Computed values

According to r2SCAN on r2SCAN+rVV10 geometries, a C atom (in C5H16NSi, which has no bond to the surface; bonded to 3 H and Si; C-Si 1.85 Å; one of 2 alike) of reacted SiMe3(NMe2) (turned into C5H16NSi (with H from the slab, with no bond to the surface)) on GaAs(100)-(2×2), ending in As dimers with one H each (θ = 0.78 nm⁻²) (remark: other products may be lower) has a ground-state Bader charge of C of -0.83 e, a net Bader charge of the core-ionized carbon atom, core-hole charge included of -1.45 e, a Bader electron gain ΔN of the adsorbate in response to core ionization (overestimates the transferred charge) of 0.13 and a full span of initial-state C 1s XPS shifts within the set of like atoms (highest − lowest) of 0.16 eV.
At the RPBE ΔSCF on r2SCAN+rVV10 geometries level, a C atom (bonded to 2 H and C, and to 3 Mo of the surface; one of 2 alike) of intact adsorbed (2,4-dimethylpentadienyl)(ethylcyclopentadienyl)ruthenium on clean (110) surface of molybdenum (θ = 0.89 nm⁻²) (remark: not checked against measurements; partly dissociated, with a bond stretched by over 18%) shows a core-level C 1s binding-energy shift (relative to C bonded to 2 H, C and Ru in gaseous Ru(EtCp)(dmpd), after adding the adsorbate-free surface's work function) of -0.18 eV.
At the LAK on r2SCAN geometries level, an O atom (bonded to 2 In and 1 Ga; 3.11 Å from the defect) at an O vacancy holding one H (charge +1; as H on metal; the missing O was bonded to 3 In and 1 Ga; nearest metals In at 2.1 Å, In at 2.3 Å, In at 2.3 Å, Ga at 2.4 Å and Ga at 3.7 Å) in amorphous In-Ga-Zn-O (In:Ga:Zn = 3:2:1) (remark: such values missed their lab check; a learned potential made the glass) shows a ¹⁷O quadrupole coupling constant (C_Q) of 4.89 MHz.
At the r2SCAN level, an O atom (bonded to 1 In and 2 Zn; 2.97 Å from the defect) at an O vacancy holding one H (charge +1; as H on metal; the missing O was bonded to 1 Ga and 3 Zn; nearest metals Zn at 1.8 Å, Zn at 2.0 Å, Zn at 2.3 Å, Ga at 2.9 Å and Zn at 3.4 Å) in amorphous In-Ga-Zn-O (In:Ga:Zn = 2:1:3) (remark: such values missed their lab check; a learned potential made the glass) shows a ¹⁷O quadrupole coupling constant (C_Q) of 5.34 MHz and a quadrupolar asymmetry parameter η$_{Q}$ of 0.63.
At the LAK on r2SCAN geometries level, a Ga atom (bonded to 6 O; 2.51 Å from the defect) at interstitial H (charge +1; as a hydroxyl; nearest metals Ga at 2.4 Å, Ga at 2.5 Å, In at 2.7 Å, Ga at 2.9 Å and Ga at 3.0 Å) in amorphous In-Ga-Zn-O (In:Ga:Zn = 2:3:1) (remark: such values missed their lab check; a learned potential made the glass) shows a ⁷¹Ga quadrupole coupling constant (C_Q) of -5.9 MHz.
At the HSE06 level, an O vacancy with added S near the interface of orthorhombic Hf0.5Zr0.5O2(100) on amorphous SiO2 (0.7 Å into the orthorhombic Hf0.5Zr0.5O2 from interface 1) (remark: one site in one model; the defect moves or rebonds away from this site) shows a total spin moment in charge state +5 of 1 μB, a minimum bond length at the S atom (S–O bond), charge state +5 of 1.480 Å, a q$_{IAO}$(S), charge state +5 of 1.80 e and a peak single-atom spin from Hirshfeld population analysis, on Zr, in the +5 charge state of 0.40 μB.
According to r2SCAN+rVV10, Pt-doped Cu(111)/bilayer graphene coincidence interface (one solute atom in 0.66 nm², cells matched 12:13 at the surfaces, in-plane twist 16.1°, graphene strains -1.5% and -1.5%) (remark: not checked against measurements; an idealized interface, with no sites tried inside the graphene) has a minimum segregation energy over all sites, relative to a substitutional site in bulk Cu (negative if bound) of -0.19 eV.
At the DD-r2SCAN level, a C-on-O substitution paired with H in an interstitial position in cubic In$_{2}$O$_{3}$ (total magnetic moment 0 μB for q = +3 and 1 μB for q = +2, metastable configuration at q = +3) (remark: it has rearranged away from the named sites; one charge is never the lowest (negative U); from an extrapolated curve; such barriers missed their lab check, and real ones can be far lower) shows a classical activation energy for electron capture at charge +3, from the CC diagram of 0.04 eV.
According to PBEsol on rescaled r2SCAN geometries, Cl bound to the Nb vacancy in cubic NbC (Fm-3m, #225) (remark: not checked against measurements; the small cell strains the interstitial, raising its energy) has a log10 of the vacancy concentration per host atom required to trap 50% of the Cl at 100 °C of -74.8, a log10 of the vacancy concentration per host atom required to trap 50% of the Cl at 400 °C of -41.5 and a log10 of the vacancy concentration per host atom required to trap 50% of the Cl at 800 °C of -26.1.
According to HISS, interstitial O in amorphous In-Ga-Zn oxide (In:Ga:Zn = 2:1:1) (remark: a learned potential made the glass; not checked against measurements, and a related check on crystals missed) has a σ[ε(0/-2) − E$_{V}$] over sites of 0.16 eV.
According to LAK with a full core hole on r2SCAN geometries, an O atom (neighbours In at 2.10 Å (which has 3 O), In at 2.10 Å (5 O), In at 2.24 Å (6 O); 2.3 Å from the defect) at an O vacancy (charge 0; the missing O was bonded to 4 In; nearest metals In at 1.4 Å, In at 2.0 Å, In at 2.4 Å, In at 2.8 Å and Zn at 3.7 Å) in amorphous In-Zn oxide (In:Zn = 2:1) (remark: such values missed their lab check; a learned potential made the glass) has an E$_{onset}$(with defect) − E$_{onset}$(without defect) for the same atom's O K-edge absorption of -0.28 eV and a ΔE$_{centroid}$ (O K-edge XAS, relative to the same atom without the defect) of 0.09 eV.
According to PW6B95-D3(BJ)//ωB97X-D3(BJ), the reactant complex of the gas-phase abstraction Ni(tmeda)Cl2 + NH2 → Ni(CH3N(CH3)CH2CHN(CH3)CH3)Cl2 + NH3 (doublet; tmeda: tetramethylethylenediamine) (remark: not checked against measurements; spin-contaminated) has an enthalpy change from the free reactants at 298 K of -51.7 kJ mol⁻¹.
At the r2SCAN+rVV10 level, the polar Pca2₁ phase of HfO$_{2}$ with 12.5 cat.% Gd and compensating vacancies on 3.12% of O sites (film orientation (111), biaxial strain 0%, one Hf$_{28}$Gd$_{4}$O$_{62}$ SQS, switching path: uniform, via Pbcm, oxygen through the cation planes) shows a mean anion displacement relative to the cations of 0.756 Å and an average effective charge carried by an anion during switching of -2.02 e.
At the RPBE//rev-vdW-DF2 level, Al(dmap)Cl2 adsorbed on Al-terminated Ni2Al3(10-11) (dmap: 1-dimethylamino-2-propoxide) (remark: the same calculation in rev-vdW-DF2 missed its lab check) shows an adsorption energy E$_{ads}$ (negative = bound) of -0.72 eV and a formation energy w.r.t. solid Al and CH$_{4}$, H$_{2}$O, NH$_{3}$, HCl and H$_{2}$ gases of 1.38 eV.
At the r2SCAN level, polar Pca2₁ HfO$_{2}$ with cation-site fractions of 6.25% Sc and 3.12% Mo (stress-free cell, one SQS of composition Hf$_{29}$Sc$_{2}$MoO$_{64}$, uniform +P to -P reversal, polar ↔ spacer layers) (remark: not checked against measurements; another path to the same state is lower) shows a ferroelectric switching barrier of 55.4 meV per formula unit.
According to DD-r2SCAN, the Al self-interstitial in wurtzite AlN (P6$_{3}$mc, #186) (net magnetization 0 μB (q = +1), 1 μB (q = 0)) (remark: such barriers missed their lab check, and real ones can be far lower) has a classical activation energy for electron capture at charge +1, from the CC diagram of 0.00 eV and a non-radiative electron-capture barrier by Marcus theory, starting from charge state +1 of 0.00 eV.
At the G0W0@ωB97X-D3(BJ)//ωB97X-D3(BJ) level, gaseous VO2Cl (name: chlorodioxovanadium) (remark: not checked against measurements) shows an ionization energy of occupied level 7, counted from the highest, degenerate levels grouped of 14.2 eV, an ionization energy of occupied level 8, counted from the highest, degenerate levels grouped of 14.6 eV, an ionization energy of occupied level 9, counted from the highest, degenerate levels grouped of 15.0 eV, an ionization energy of occupied level 10, counted from the highest, degenerate levels grouped of 25.0 eV and an ionization energy of occupied level 11, counted from the highest, degenerate levels grouped of 29.0 eV.
According to HSE06, Pt in an interstitial position in monoclinic ordered Sc$_{0.125}$Al$_{0.875}$N (Cm, #8) (atomically ordered alloy) (remark: this charge state isn't settled) has a d$_{min}$(Pt–N), q = +4 of 2.01 Å, a d$_{min}$(Pt–N), q = +1 of 1.89 Å, a d$_{min}$(Pt–N), q = 0 of 1.99 Å and a d$_{min}$(Pt–N), q = -2 of 2.13 Å.
According to PBEsol on HSE06 geometries, N on O's site next to Zn on Sn's site in rutile SnO2 (P42/mnm) (charge 0, spin 1/2, about C1 symmetry, nucleus: Sn with 6 O at 2.00 to 2.09 Å, 4.67 Å from the atom with the most spin) has a net unpaired spin inside the atomic Voronoi polyhedron of 0.000 electrons.
At the TASK on r2SCAN+rVV10 geometries level, a shorted capacitor of wurtzite Al0.67Sc0.33N (0001) between Mo(110) electrodes (8 cation planes thick, ordered alloy with zigzag chains of the rarer cation, at -1% biaxial strain, bcc Mo strained to fit the film, abrupt single-domain model) (remark: not checked against measurements; the electrode is strained by up to 5.3%) shows an out-of-plane E-field in the film (negative if depolarizing) of -0.7 MV/cm.
At the HSE06 level, a V_O filled by one H in amorphous In-Si-O, In:Si = 14:1 (averaged over 5 sites, each with 4 In neighbours) (remark: a learned potential made the glass; not checked against measurements; leaves out levels buried in the valence band; some of its traps are shallow in r2SCAN, and may ionise in a larger cell) shows an ε$_{def}$ − E$_{CBM}$ (occupied Kohn-Sham level), q = -1 of -0.45 eV.
According to DD-r2SCAN, a Ca-on-Ga substitution paired with a Cl-on-O substitution in β-Ga$_{2}$O$_{3}$ (C2/m, #12) (lowest formation energy configuration for each q) (remark: not checked against measurements) has a trap level E$_{t}$ − E$_{v}$ (0/+1) of 1.25 eV, a rate of change with pressure of E$_{T}$ − E$_{V}$ for the (+1/0) level of -10 meV/GPa and a d[E$_{C}$ − ε(+1/0)]/dP of 54 meV/GPa.
At the r2SCAN+rVV10 level, a shorted capacitor of polar (Pca21) Hf0.5Zr0.5O2 (111) between Rh(111) electrodes (6 cation planes thick, ordered alloy, fcc Rh strained to fit the film, abrupt single-domain model, polarization counted from cubic fluorite, with 1/2 O removed and 1/2 F added for each outermost cation at its top interface, polarized away from the top interface, at the interface that the polarization points toward) (remark: not checked against measurements) shows an interfacial Hf–Rh contact density (Hf in the film, Rh in the electrode) of 13.3 per nm², a min. contact length (film Hf to electrode Rh) of 2.88 Å and an average Hf(film)–Rh(electrode) contact distance of 3.23 Å.
According to r2SCAN ΔSCF on r2SCAN+rVV10 geometries, an N atom (bonded to 2 C and Si, and to Zr of the surface) of intact adsorbed SiH2(NEt2)2 on pristine monoclinic ZrO$_{2}$(-111) (θ = 0.75 nm⁻²) (remark: not checked against measurements) has a N 1s CLS relative to N bonded to 2 C and one Si in free bis(diethylamino)silane of 0.01 eV, an initial-state part of the N 1s shift (relative to N bonded to 2 C and Si in gaseous SiH2(NEt2)2) of 1.49 eV and a final-state (screening) part of the N 1s shift (relative to N bonded to 2 C and Si in gaseous SiH2(NEt2)2) of -1.48 eV.
At the HSE06 level, fluorine substituting for oxygen in amorphous gallium zinc oxide with Ga:Zn = 1:2 (on O site, pre-defect bond distances to Ga/Zn/Zn = 1.82/1.92/1.99 Å) (remark: a learned potential made the glass; not checked against measurements; one site in one model) shows a Fermi level, counted upwards from the conduction band minimum, at which the ion takes two electrons and parts into a neutral O vacancy and a distant ion (charge +1) of 0.28 eV.
At the RPBE//r2SCAN+rVV10 level, the removal of one surface atom as InBr3(g) on Br/InP(110) with 8.2 Br atoms nm⁻² adsorbed on the originally clean surface (1.47 nm² supercell) (remark: not checked against measurements; a rebuilt layer, which a real surface needn't reach; an upper bound) shows a removal energy of the most easily removed site found, with surface species providing any ligands of 1.45 eV.
According to PBEsol, the nonpolar orthorhombic Pbcn polymorph of HfO$_{2}$ at cation fractions of 3.12% Y and 3.12% V (stress-free, Hf$_{30}$YVO$_{64}$ SQS supercell, one configuration) (remark: not checked against measurements) has an energy difference from the polar Pca2_1 phase, E − E(Pca2_1) of 49.3 meV per formula unit.
According to TASK on r2SCAN geometries, InAlP$_{2}$ in the P-4m2 structure with 12.5% Sn occupancy of the In sublattice (1.4×10²¹ cm⁻³) (ordered alloy supercell, periodic charge-neutral doping, pristine r2SCAN lattice constants, SOC not included) (remark: not checked against measurements; its carriers are neither clearly free nor bound) has a calculated mean in-gap impurity-band position ⟨E$_{IB}$⟩ − E$_{VBM}$ (majority spin) of 2.25 eV, a calculated lower edge of the majority-spin in-gap impurity band relative to the VBM of 1.82 eV, a calculated top of the majority-spin in-gap impurity band relative to the VBM of 2.43 eV, a filling fraction of the dopant-induced majority-spin band in the gap of 85 %, a Sn-projected weight of the in-gap impurity band (majority spin) of 28 % and a contribution of the atoms neighboring Sn to the majority-spin in-gap impurity band of 44 %.
At the HSE06 level, an O vacancy near the interface of amorphous HfO2 on amorphous Al2O3 (4.1 Å into the amorphous HfO2 from interface 1, at a site bonded to 3 Hf) (remark: one site in one model; this method missed its lab check) shows a vertical transition level relative to the a-HfO$_{2}$ valence band maximum, q = +1 → 0 of 4.52 eV, a Franck-Condon shift in the final state of the +1 → 0 charge transition of 1.01 eV, a vertical transition level relative to the a-HfO$_{2}$ valence band maximum, q = 0 → +1 of 2.46 eV, a Franck-Condon shift in the final state of the 0 → +1 charge transition of 1.05 eV and a configuration coordinate displacement ΔQ for the +1/0 transition of 5.0 amu^½ Å.
At the r2SCAN level, fluorine substituting for oxygen in amorphous gallium zinc oxide with Ga:Zn = 5:1 (Fermi level at E$_{c}$, μ referenced to ½E[F$_{2}$] and ½E[O$_{2}$]) (remark: a learned potential made the glass; not checked against measurements) shows a standard deviation of the formation energy over sites, charge state +1 of 0.39 eV and a standard deviation of the formation energy over sites, charge state -1 of 0.42 eV.
At the r2SCAN+rVV10//rev-vdW-DF2 level, SiH$_{3}$N(CH$_{3}$)$_{2}$* → SiH$_{2}$N(CH$_{3}$)$_{2}$* + H* on the Si-terminated Mo$_{3}$Si(110) surface with 3.7 N(CH$_{3}$)$_{2}$/nm² preadsorbed (supercell area of 1.35 nm²) (remark: the same calculation in rev-vdW-DF2 missed its lab check on clean surfaces' barriers; the layer rearranges into a higher form than its reference, and a lower one may exist; the search may have missed a lower arrangement of the layer) shows an E$_{TS}$ − E$_{IS}$, with the adsorbed reactant as initial state of 0.23 eV and a transition-state destabilisation relative to the clean surface, both energies referenced to the gas (positive = less stable) of 0.99 eV.
At the rev-vdW-DF2 level, the reaction Ru(dmbd)(CO)3* → Ru(CH3C(CH)C(CH2)CH3)(CO)3* + H* on Ru(10-15) precovered with 11.8 H per nm² (1.69 nm² cell, dmbd: 2,3-dimethylbutadiene) (remark: this method missed its lab check on clean surfaces' barriers; an adsorbed state may be short-lived; it may split as it lands) shows an E$_{TS}$ − E$_{IS}$, with the adsorbed reactant as initial state of 0.84 eV.